First-principles data

magnesium oxide (MgO) (Fm-3m), Mg-site Ag, charge +2, spin 1/2, about D4h symmetry, nucleus: Mg with 6 O at 2.04 to 2.11 Å, 4.28 Å from the atom with the most spin, mean of 2 alike by PBEsol on HSE06 geometries => quadrupole coupling eQVzz/h of ²⁵Mg 0.20 MHz, net spin on the atom (in its Voronoi cell) 0.009 electrons
α-Al2O3 (R-3c), C on Al's site next to Mg on Al's site, charge +3, spin 3/2, about C1 symmetry, nucleus: Mg with 6 O at 1.94 to 2.11 Å, part of the defect, 3.57 Å from the atom with the most spin by hybrid DFT (HSE06) (remark: the ground state is unsure) => quadrupole coupling eQVzz/h of ²⁵Mg 10.6 MHz, field-gradient asymmetry η 0.48, net spin on the atom (in its Voronoi cell) 0.000 electrons